DFT results

SevenNet-0+D3(BJ) (machine-learned potential) predicts that rhombohedral MoS2 (+3% [11-20] uniaxial strain, lateral dimensions fixed) has an E(ε) − E(0) of 9.098 meV/atom and a uniaxial stress σ (positive in tension) of 5.433 GPa.